First-principles data

- MoTlOCl4 in C2, sheet, 2 layers: r2SCAN+rVV10 E$_{vac}$ − E$_{CBM}$ 5.6 eV
- K$_2$Pd$_3$Te$_4$(001) in Fmmm, 20.2 Å slab: LDA E$_{vac}$ − E$_{CBM}$ 3.4 eV
- Rb$_2$PdH$_4$(100) in I4/mmm, 6.0 Å slab: AM05 E$_{vac}$ − E$_{CBM}$ 1.0 eV
- Cs$_2$CdGeTe$_4$(100) in I$\bar{4}$2m, 13.5 Å slab: r²SCAN E$_{vac}$ − E$_{CBM}$ 3.9 eV
- CaHgBr$_2$(11$\bar{2}$0) in R$\bar{3}$m, 14.5 Å slab: rev-vdW-DF2 (remark: doubtful: the result may owe much to the strain of another method's geometry) E$_{vac}$ − E$_{CBM}$ 2.8 eV
- WMoS$_3$Se in Pmn2$_1$, two-dimensional crystal, 1 ML: HSE06+D3 (remark: doubtful) E$_{vac}$ − E$_{CBM}$ 4.0 eV
- BaHgAsF(100) in P4/nmm, 6.7 Å slab: r²SCAN E$_{vac}$ − E$_{CBM}$ 3.2 eV
- SrCu$_2$SiS$_4$(100) in I$\bar{4}$2m, 9.2 Å slab: r²SCAN E$_{vac}$ − E$_{CBM}$ 3.4 eV